First-principles data

[DFT (PBEsol)] delta-Pd2Al3 (P-3m1), Pb incorporated on the Pd sublattice (Pb_Pd), 5.56% Pb doping: density of states within about 0.4 eV of the Fermi level = 0.221 states/eV per atom
[HSEsol] La6PSb5 (C2/m), (010) slab, 20.3 Å slab: work function = 3.91 eV
[TM] Sn3PtS8 (R-3m) (remark: doubtful: it includes the strain energy of another functional's geometry): formation energy = -0.54 eV per atom
[DFT-LDA] Mn2CoNi (C2/m) (remark: doubtful: it includes the strain energy of another functional's geometry): energy of mixing from MnCo and MnNi in the Pmma structure = 23.27 meV/atom
[r2SCAN meta-GGA] Th5Pb3 (P63/mcm), Mg incorporated on the Pb sublattice (Mg_Pb), 1-in-12 replacement: substitution energy = 1.89 eV
[DFT (PBEsol)] Ni3Au2In2 (R-3m), (0001) slab, 20.0 Å slab: work function = 4.71 eV
[MACE-MPA-0 (machine-learned potential)] Mg3IrCu2 (P-3m1), neutral vacancy on the Mg sublattice (V_Mg) (next to 7 Cu, 1 Ir and 6 Mg), vs. pure elements, 48 atoms/cell: formation energy = 1.06 eV
[HSEsol] Hf4Zr3C2N5 (I4mm): density of states within about 0.4 eV of the Fermi level = 0.223 states/eV per atom
[r2SCAN+SOC] Nb6RhAu (Pm-3), Pd incorporated on the Au sublattice (Pd_Au), 1-in-4 replacement: density of states within about 0.4 eV of the Fermi level = 0.961 states/eV per atom
[vdW-DF2] Sn3Ge7Si6 (R3m), neutral Ge interstitial, 48-atom cell: theoretical gap between filled and empty levels = 0.000 eV
[HSEsol] Rb3HCl2, (11-20) thin film, ~9 Å slab cut parallel to the {110} planes of the cubic parent structure: electron affinity = 0.80 eV
[rVV10] Li2TeCl6 (P-31m), two-dimensional crystal, number of layers: 3: mean electron effective mass = 0.94 electron masses